Zr$_{2}$MoAu (P4/mmm); hybrid DFT (HSE06); atomic volume: 19.1 Å³/atom
BAlAs$_{2}$ (Pmm2), under biaxial strain of -1.5% in the (001) plane; hybrid DFT (HSE06) (remark: without LO-TO splitting); ω$_{max}$(Γ): 652 1/cm
SrLaCuGa (F-43m); DFT (PBEsol); bulk modulus: 47 GPa
Ca2Ir (Fm-3m); hybrid DFT (HSE06); enthalpy of formation: -0.16 eV atom⁻¹
NiCo2Ga3 (P4/mmm); DFT (PBEsol); atomic volume: 11.6 Å³/atom
Ga$_{4}$N$_{3}$As (P3m1), under biaxial strain of +1.5% in the (10-10) plane; DFT-LDA; average DOS within approximately ±0.2 eV of the Fermi level: 0.116 states/eV per atom
wurtzite CdSe; hybrid DFT (HSE06); calculated band-gap energy: 1.58 eV [experiment: band gap = 1.7 eV (bulk)]
V$_{2}$CGe (R3m); DFT (PBEsol) (remark: without LO-TO splitting); ω$_{max}$(Γ): 691 1/cm
PtSeSO$_{8}$ (Cm), under biaxial strain of -0.8% in the (010) plane; rev-vdW-DF2; strain energy per atom: 0.377 meV per atom; direction-averaged in-plane stress σ$_{ip}$ (positive for tension): -0.472 GPa
TaNbSn (I4mm); DFT (r2SCAN); unit-cell edge length a: 3.546 Å; length of lattice vector c: 9.090 Å; D$_{calc}$: 11.41 g/cm³; ⟨d$_{NN}$⟩: 2.898 Å
La$_{2}$Zn$_{2}$PSbO$_{2}$ (P4mm), -1.5% [100] uniaxial strain; DFT (r2SCAN); length of lattice vector c: 9.352 Å; D$_{calc}$: 6.276 g/cm³; ⟨d$_{NN}$⟩: 2.456 Å; minimum distance from La to its nearest neighbors: 2.366 Å; maximum first-shell La–neighbour separation r$_{max}$: 2.398 Å; ⟨ε$_{⊥}$⟩: 0.387 %
Y$_{3}$Ru$_{2}$Ni (P4/mmm), under biaxial strain of +1% in the (110) plane; DFT (r2SCAN); ε$_{zz}$ (z normal to the (110) plane): -0.889 %
CaZrN$_{2}$ (R-3m), (0001) in-plane biaxial strain of +1%, no out-of-plane cell relaxation; LDA (VWN); calculated band-gap energy: 0.43 eV
WPt (P4/nmm); PET-OMAD-S (machine-learned potential); lowest optical phonon frequency at Γ (imaginary shown as negative): 45.30 1/cm
CsBiS$_{2}$ (R3m); DFT (r2SCAN); atomic volume: 30.8 Å³/atom
Ti$_{3}$Mo$_{2}$Rh (P4/mmm); DFT (PBEsol); average DOS within approximately ±0.2 eV of the Fermi level: 0.931 states/eV per atom; Voigt–Reuss–Hill shear modulus: 49.32 GPa; polycrystalline Young's modulus (Hill): 136.5 GPa; elastic constant C$_{11}$: 267.6 GPa; elastic constant C$_{12}$: 180.3 GPa; elastic constant C$_{13}$: 138.6 GPa
Mg$_{2}$Zn$_{2}$SeTe$_{3}$ (Cm); r2SCAN+D3(BJ)-ATM; one-third of the trace of the high-frequency dielectric tensor: 6.043; directionally averaged long-wavelength refractive index: 2.458
LiNaSO4 (I-4); hybrid DFT (HSE06); calculated band-gap energy: 7.45 eV
Ta3N2 (R-3c); hybrid DFT (HSE06); average DOS within approximately ±0.2 eV of the Fermi level: 0.348 states/eV per atom
chalcopyrite AgAlS$_{2}$, under biaxial strain of +2.4% in the (001) plane; PET-OMAD-S (machine-learned potential); lowest optical phonon frequency at Γ (imaginary shown as negative): 35.34 1/cm; lattice thermal conductivity at 300 K, averaged over x, y and z: 1.164 W/mK; in-plane (⊥ c) lattice thermal conductivity at 300 K: 1.205 W/mK; κ$_{L}$,c(300 K): 1.083 W/mK; average lattice thermal conductivity of the isotopically pure crystal at 300 K: 1.168 W/mK
CdRhNiHg (F-43m); MACE-MPA-0 (machine-learned potential); Voigt–Reuss–Hill shear modulus: 27.92 GPa; polycrystalline Young's modulus (Hill): 77.89 GPa; elastic constant C$_{11}$: 129.2 GPa; elastic constant C$_{12}$: 121.0 GPa; elastic constant C$_{44}$: 74.68 GPa; isotropic Poisson ratio (VRH): 0.395
Ga$_{2}$Ge$_{2}$O$_{7}$ (C2/m); r2SCAN+D3(BJ); electron effective mass m*: 0.28 m_0
KCs$_{2}$P (Fm-3m); DFT (PBEsol); D$_{calc}$: 3.775 g/cm³; ⟨d$_{NN}$⟩: 3.634 Å; unit-cell edge length a: 8.392 Å; mean bond length between the Cs site and its 8 nearest neighbours: 3.634 Å
Li$_{2}$Sr$_{2}$BrCl$_{5}$ (P1); DFT (r2SCAN); lowest optical phonon frequency at Γ (imaginary shown as negative): 64.30 1/cm
ScIn$_{2}$AlN$_{4}$ (R-3m), external pressure of 8 GPa; PET-OMAD-S (machine-learned potential) (remark: without LO-TO splitting); ω$_{max}$(Γ): 672 1/cm
In$_{4}$Al$_{3}$N$_{2}$Sb$_{5}$ (R3m); hybrid DFT (HSE06); average DOS within approximately ±0.4 eV of the Fermi level: 0.134 states/eV per atom
SrHgSi (P6$_{3}$/mmc); DFT (r2SCAN); lowest optical phonon frequency at Γ (imaginary shown as negative): 51.05 1/cm
CsSnGaCl6 (P312); DFT (r2SCAN); atomic volume: 34.9 Å³/atom
CrB-type CaSi (Cmcm), -2% uniaxial strain along [100]; PBEsol+D3; calculated band-gap energy: 0.00 eV
Hf$_{2}$AlB$_{6}$ (P6/mmm); DFT (PBEsol); lowest optical phonon frequency at Γ (imaginary shown as negative): 186.2 1/cm; phonon-limited basal-plane resistivity at 300 K: 7.696 μΩ-cm; c-axis ρ$_{e}$-ph at 300 K: 9.285 μΩ-cm; electron-phonon coupling constant λ: 0.280; electron mean free path at 300 K: 18.74 nm
Li3YAs2 (P-3m1); DFT (r2SCAN); calculated band-gap energy: 0.48 eV
TiZrTaSe$_{6}$ (P3m1), (0001) in-plane biaxial strain of +1.5%, no out-of-plane cell relaxation; rVV10; average DOS within approximately ±0.2 eV of the Fermi level: 0.442 states/eV per atom; strain energy per atom: 4.331 meV per atom; direction-averaged in-plane stress σ$_{ip}$ (positive for tension): 1.845 GPa